Within PBEsol, In2Ga2AlP4As (space group Cm) is found to have a ΔEf of -0.32 eV/atom.
Within PBEsol, ordered AlTa0.5Nb0.5O4 (space group P2) is found to have a ΔEf of -2.96 eV/atom.
BaSr2CdFe2O6 (space group Cm) was studied in revPBE (remark: doubtful: it includes the strain energy of another functional's geometry), where its ΔEf equals -1.72 eV/atom.
In experiments on FeSe (P4/nmm), the formation enthalpy is -75.3 kJ/mol, or -0.39 eV/atom (298 K). Within r2SCAN, FeSe (space group P4/nmm) (remark: doubtful: it includes the strain energy of another functional's geometry) is found to have a ΔEf of -0.04 eV/atom.
In5P3Sb2 (space group Imm2) was studied in PET-OMAD-S (machine-learned potential), where its ΔEf equals -0.12 eV/atom.
Within vdW-DF-cx, ordered Rb0.75Na0.25MgF3 (space group Im-3m) (remark: doubtful: it includes the strain energy of another functional's geometry) is found to have a ΔEf of -3.47 eV/atom.
Within SevenNet-l3i5 (machine-learned potential), ordered In0.6Ga0.4Sb (space group C2) is found to have a ΔEf of -0.13 eV/atom.
ordered TiSi0.5Ge0.5 (space group Pmma) was studied in LDA, where its ΔEf equals -0.44 eV/atom.
Within MACE-MPA-0 (machine-learned potential), NbWSe4 (space group Pmmn) (remark: doubtful: it includes the strain energy of another functional's geometry) is found to have a ΔEf of -0.69 eV/atom.
In experiments on SiO2 (P3221), the formation enthalpy is -910.9 kJ/mol (low quartz (α-quartz), 298 K). α-quartz SiO2 (space group P3221) was studied in r2SCAN (remark: doubtful: it includes the strain energy of another functional's geometry), where its ΔEf equals -3.04 eV/atom.
B4N2AsP (space group P1) was studied in r²SCAN+D3(BJ), where its ΔEf equals -0.29 eV/atom.
Within BLYP, Sc5InN6 (space group C2/m) (remark: doubtful: it includes the strain energy of another functional's geometry) is found to have a ΔEf of -1.52 eV/atom.
Au2SO4 (space group Fddd) was studied in MACE-MPA-0+D3(BJ) (machine-learned potential), where its ΔEf equals -0.77 eV/atom.
A sheet of Pt4O4SeS3 (space group P3m1) (1 layer) was studied in PBE (remark: doubtful: it includes the strain energy of another functional's geometry), where its ΔEf equals -0.29 eV/atom.
ordered Na0.75Li0.25NbN2 (space group R-3m) was studied in MACE-MPA-0 (machine-learned potential), where its ΔEf equals -0.80 eV/atom.
AlIn5N2As3Sb (space group P1) was studied in PBE, where its ΔEf equals -0.04 eV/atom.